{"formula": "single H2S molecule on a free-standing nanoporous h-BN monolayer (one N and its three nearest neighbours removed, 6 pore-edge atoms substituted by O)", "case": "in its physisorption well", "xc": "r2SCAN+rVV10", "COM distance from the sheet midplane [Å]": 2.57, "lateral dist. from CoM to defect center [Å]": 0.42, "angle between the line from the molecule's S to the mean of its H and the normal that points away from the sheet [degrees]": 177, "atoms-in-molecules (AIM) net charge of the molecule [e]": 0.00, "nearest H–O distance (H in the molecule, O in the sheet) [Å]": 2.32, "longest S-H bond length in the molecule [Å]": 1.344}
{"formula": "HF/porous graphene (one molecule, free-standing sheet, fused two-ring C10 unit removed, 8 rim atoms with one H each)", "case": "in its physisorption well", "xc": "r2SCAN+rVV10", "COM distance from the sheet midplane [Å]": 1.25, "lateral dist. from CoM to defect center [Å]": 0.72, "angle between the line from the molecule's F to its H and the normal that points away from the sheet [degrees]": 95, "atoms-in-molecules (AIM) net charge of the molecule [e]": -0.03, "nearest H–C distance (H in the molecule, C in the sheet) [Å]": 2.29, "shortest distance from the molecule's H to the sheet's H [Å]": 2.01}